First-principles data

1. monoclinic TaNbO5 (space group P21/m, #11): DFT (PBEsol) min. Ta–1NN distance 1.875 angstrom, longest Ta–neighbour distance in the first coordination sphere 2.194 angstrom
2. M'-LuTaO4 (space group P2/c, #13): DFT (r2SCAN) min. Ta–1NN distance 1.874 angstrom, longest Ta–neighbour distance in the first coordination sphere 2.205 angstrom
3. monoclinic PdTa2S2Se4 (space group C2/m, #12): PBE+D3(BJ) min. Ta–1NN distance 2.477 angstrom, longest Ta–neighbour distance in the first coordination sphere 2.734 angstrom
4. orthorhombic Ta2O5 (space group Pmmn, #59), under 6 GPa: DFT (PBE) (remark: doubtful) min. Ta–1NN distance 1.899 angstrom
5. monoclinic Ta3VO10 (space group Pm, #6): DFT (LDA) min. Ta–1NN distance 1.865 angstrom, longest Ta–neighbour distance in the first coordination sphere 2.222 angstrom
6. Ta3NbC4 (space group C2/m): DFT (r2SCAN) min. Ta–1NN distance 2.225 angstrom, longest Ta–neighbour distance in the first coordination sphere 2.235 angstrom
7. monoclinic ordered Ta0.5Nb0.5W (space group P2/m, #10): DFT (PBEsol) min. Ta–1NN distance 2.775 angstrom, longest Ta–neighbour distance in the first coordination sphere 2.779 angstrom
8. TaWN2 (space group Cm): DFT (r2SCAN) min. Ta–1NN distance 1.997 angstrom, longest Ta–neighbour distance in the first coordination sphere 2.079 angstrom